| Formula | Space group | System | Theory | Remark | E_form [eV] |
|---|---|---|---|---|---|
| orthorhombic RuB2 | - | point defect V_Ru⁰, B-rich limit, 24-atom supercell | LAK | doubtful: it includes the strain energy of another functional's geometry | 3.29 |
| MoTaS2Se2 | P3m1, trigonal | point defect V_Se⁰ (next to 3 Ta), relative to the pure elements, supercell of 24 atoms | PBE+D3(BJ) | - | 2.53 |
| magnesite (MgCO3) | R-3c | neutral Mg vacancy, 40-atom cell, from the pure elements | r2SCAN | - | 10.19 |
| 1T-NbS2 | - | point defect V_S⁰, +1% biaxial (0001) strain, 27-atom supercell, Nb-rich conditions | PET-OMat-S (machine-learned potential) | doubtful: it includes the strain energy of another functional's geometry | 0.20 |
| MgMnTi2O6 | R3, rhombohedral | point defect Ti_Mn⁰, relative to the pure elements, supercell of 40 atoms | PBE | - | -1.89 |
| WZrS3Se | P3m1, trigonal | point defect S_Se⁰, relative to the pure elements, supercell of 24 atoms | PBE | doubtful: it includes the strain energy of another functional's geometry | -0.37 |
| Cd6ZnS7 | P1, triclinic | point defect S_i⁰, relative to the pure elements, supercell of 28 atoms | PBEsol | - | 1.44 |
| CuAl6 | C2/m, monoclinic | point defect B_i⁰, Al-rich limit, 35-atom supercell | PBEsol | - | 1.12 |
| Zn6S2Se3Te | P3m1, trigonal | point defect V_Zn⁰ (site 5 of 6), relative to the pure elements, supercell of 36 atoms | PBEsol | - | 1.55 |
| TaW3Se8 | P-6m2 | neutral Se-on-W antisite (site 2 of 2), 36-atom cell, from the pure elements | PET-OMAD-S (machine-learned potential) | doubtful: it includes the strain energy of another functional's geometry | 4.07 |
| SnGe2 | P-6m2, hexagonal | point defect Ge_i⁰, Sn-rich limit, 36-atom supercell | PET-OMat-S (machine-learned potential) | - | 1.66 |
| LiSbS2 | C2/c | neutral S vacancy, 32-atom cell, from the pure elements | PBEsol | - | 1.57 |
| Al4PAs2Sb | R3m | neutral As vacancy (site 2 of 2), 32-atom cell, from the pure elements | PBEsol | doubtful | 3.30 |
| YScGaN3 | P3m1, trigonal | point defect V_N⁰ (next to 3 Sc and 3 Y), relative to the pure elements, supercell of 24 atoms | WC | doubtful: it includes the strain energy of another functional's geometry | 4.71 |
| La2TiMoN4 | P-6m2 | neutral C interstitial, 32-atom cell, from the pure elements | PBEsol | - | 3.20 |
| NbSiC2 | P63mc, hexagonal | point defect Si_C⁰ (next to 1 Nb and 3 Si), relative to the pure elements, supercell of 32 atoms | LDA | - | 1.62 |